First-principles data

Compound	Symmetry	Functional	Remark	Result
Ti2Nb2Co5Ni	P4/mmm	DFT (PBEsol)	-	total magnetic moment per atom 0.39 Bohr magnetons per atom
InO$_4$ScZn	No. 160	r2SCAN+rVV10	-	calculated min. direct gap 2.329 eV
BaSrZr2O6	P4/mmm	LDA+U	doubtful	hole conductivity effective mass (directional harmonic mean) 1.211 mₑ
As$_2$AuMn$_2$Ni	No. 160	revPBE	-	total magnetic moment per atom 1.50 Bohr magnetons per atom